formula & case & method & remark & isotropic ²⁹Si hyperfine coupling a [MHz] & axial ²⁹Si hyperfine coupling b (A∥ = a + 2b) [MHz] \\
\hline
Si & point defect Ta_i, charge +1, spin 1, about C3v symmetry, nucleus: Si with 4 Si at 2.33 to 2.44 Å and 1 Ta at 2.49 Å, 2.49 Å from the atom with the most spin, mean of 3 alike & r2SCAN on HSE06 geometries & the ground state is unsure; sensitive to the k-mesh; the isotropic part lacks core polarization & 9.16 & 0.93 \\